First-principles data

According to DFT (LDA), tetragonal Ru2Mg2P (P4/mbm, #127) has a computed VBM–CBM gap of 0.0 eV.

According to B1WC, beta-TaNO has a computed VBM–CBM gap of 3.1 eV. In experiments on it, the band gap is 2.4 eV (powder, metal-loaded photocatalyst).

According to PBEsol+DMFT, MnCuZn6 (P4/mmm) (+1% biaxial strain in the (001) plane) has a computed VBM–CBM gap of 0.0 eV.

According to GW (G₀W₀@r²SCAN), tetragonal MnLiCsTe2 (I-4m2, #119) (+0.8% biaxial strain in the (001) plane) (remark: not the ground state) has a computed VBM–CBM gap of 3.0 eV.